DFT results

According to r2SCAN, SrMn2C2 (No. 139) has a softest optical mode frequency at q = 0 (negative if unstable) of 83.10 1/cm.

According to LDA, cubic perovskite caesium tantalate (remark: doubtful) has a softest optical mode frequency at q = 0 (negative if unstable) of -181.9 1/cm.

According to vdW-DF, BaAgSn3 (No. 107) has a softest optical mode frequency at q = 0 (negative if unstable) of 43.99 1/cm.

At the PET-OMat-S (machine-learned potential) level, KAu2PSe4 (I222) (at 1.5 GPa) shows a softest optical mode frequency at q = 0 (negative if unstable) of 12.85 1/cm.

At the PBEsol level, InGa3AlAs2Sb3 (Cm) (at 6 GPa) shows a softest optical mode frequency at q = 0 (negative if unstable) of 25.63 1/cm.

At the rVV10 level, Y2CBr2 (R-3m) (+2.4% shear strain between [11-20] and [0001]) shows a softest optical mode frequency at q = 0 (negative if unstable) of 74.91 1/cm.

At the PBEsol level, Ta4GeSiN2 (No. 187) shows a softest optical mode frequency at q = 0 (negative if unstable) of 78.86 1/cm, a ρph(300 K) in the ab plane of 37.03 μΩ cm, a 300 K lattice-scattering resistivity along c of 29.25 μΩ cm, an electron-phonon coupling constant λ of 0.786 and a mean free path of electrons at 300 K of 3.899 nm.

According to HSE06, Zr2S (P-3m1) has a softest optical mode frequency at q = 0 (negative if unstable) of 131.7 1/cm.

At the PBEsol level, Ga4Si (No. 87) shows a softest optical mode frequency at q = 0 (negative if unstable) of 55.45 1/cm.

At the r2SCAN level, Ti2PtAl3 (R-3m) shows a softest optical mode frequency at q = 0 (negative if unstable) of 96.94 1/cm.

According to r2SCAN, Cu2HgSiSTe2Se (No. 8) (strained +3.6% in shear between [001] and [010]) has a softest optical mode frequency at q = 0 (negative if unstable) of 22.08 1/cm.

According to PBEsol, Zr3Sc3Ru2Pd4 (No. 139) has a softest optical mode frequency at q = 0 (negative if unstable) of 72.39 1/cm.